α-cristobalite SiO$_2$(101) with a single-silanol density of 4.9 nm⁻², band of the rock of CH3 bonded to N (mixed with the bend of NH bonded to Hf and N; the lower in wavenumber of 2 such; one mode per cell) at the reacting site after the step O-HfCl3* + Me2NNH2 → O-HfCl2(NHNMe2)* + HCl (earlier: HfCl4 binds at O-H and loses Cl as HCl), 1.6 nm² cell by PBEsol (remark: such values missed their lab check in r2SCAN+rVV10; the product may have lower forms) => harmonic normal-mode frequency 1103 cm⁻¹